Computed values

RuAl, (110) film, about 11 Å thick, with Si for the outermost Al by r2SCAN+SOC → work function 4.76 eV
SnSi₅C₆ (space group Cm, #8), P dopant on a C site (site 4 of 6), sublattice concentration 1/12 by r2SCAN meta-GGA (remark: doubtful: it includes the strain energy of another functional's geometry) → energy of substitution 3.02 eV
B₃Al₄NAs₆ (space group Cm, #8), In dopant on a B site (site 1 of 3), sublattice concentration 1/9 by AM05 (remark: doubtful: it includes the strain energy of another functional's geometry) → energy of substitution -0.64 eV
Cu3Au-type Pt₃Zn (1 1 1) surface, 8.9 Å thick layer by optB88-vdW → mean density of states in a window of roughly ±0.2 eV centred on EF 0.891 states/eV per atom
W₃Au₅ (space group Im-3m, #229) by DFT-LDA → mean density of states in a window of roughly ±0.4 eV centred on EF 1.017 states/eV per atom, Γ-point frequency of the computational cell's topmost phonon branch 181.6 cm-1
HfZrN2 (space group P-6m2) by RPBE (remark: doubtful: it includes the strain energy of another functional's geometry) → ΔEf -1.49 eV/atom
Ta₅As₄ (space group I4/m, #87), neutral vacancy on the As sublattice, 27-atom host supercell by DFT (PBEsol) → avg. 1NN radial relaxation around the defect (+ outward, − inward) 0.005 Å, largest atomic shift in the host crystal 0.068 Å
CdInAlO₄ (space group Imma, #74) by DFT (PBE) → cell parameter a 6.095 Å, lattice constant b 6.434 Å, length of lattice vector c 8.977 Å
La2FeO2S2 (space group C2/m) by PET-OMat-S (machine-learned potential) (remark: without LO-TO splitting) → maximum zone-center phonon frequency (no LO-TO splitting) 480 cm-1
Ga2AlAsSb2 (space group P3m1) by r2SCAN meta-GGA → cell parameter a 4.249 Å, length of lattice vector c 10.38 Å, ρ_calc 4.962 g/cm^3, mean nearest-neighbour (NN) spacing 2.559 Å, shortest nearest-neighbor distance 2.460 Å
InGaN2 (space group R3m), neutral Ga-on-In antisite, 28-atom cell, from the pure elements by PET-OMat-S (machine-learned potential) → E_f -1.26 eV
TiTaAl₄ (0 1 0) surface (space group Amm2, #38), 3.9 Å thick layer by r2SCAN meta-GGA → mean density of states in a window of roughly ±0.2 eV centred on EF 0.536 states/eV per atom
CaMgSi (space group Pnma, #62), neutral Mg on the Ca site, supercell size: 24 atoms, reference: pure elements by optB88-vdW (remark: doubtful: it includes the strain energy of another functional's geometry) → E_f 1.19 eV
Al6AsP2Sb3 (space group Cm), (010) surface, 12.4 Å film by DFT (PBEsol) → mean nearest-neighbour (NN) spacing 2.449 Å, extent of the slab's atomic coordinates along the surface normal 11.50 Å, shortest nearest-neighbor distance 2.337 Å
HfWN₂ (space group P-6m2, #187) by MACE-MPA-0 (machine-learned potential) → elastic tensor component C44 81.55 GPa, νH 0.287, vL (polycrystal) 4.600 km s⁻¹, vt (polycrystal) 2.512 km s⁻¹, Debye temperature ΘD from the average sound velocity 376.9 K
Rb2KCrF6 (space group Fm-3m), (110) surface, 12.7 Å film by PW91 (remark: doubtful: it includes the strain energy of another functional's geometry) → surface energy per unit area 0.40 J m⁻²